DFT results

Task: estimate the r²SCAN+rVV10 result for AgMg$_{2}$ScS$_{4}$ [I4/mmm, No. 139].
Answer: density 3.72 g/cm^3, energy above the lowest-energy combination of other phases 56 meV per atom and cohesive energy (E$_{coh}$) 4.43 eV atom⁻¹

Q: What does r2SCAN give for NaY2Hf4C2N5 [R-3m]?
A: The density is 9.09 g/cm^3, the energy above the lowest-energy combination of other phases is 62 meV per atom and the cohesive energy (E$_{coh}$) is 6.82 eV atom⁻¹.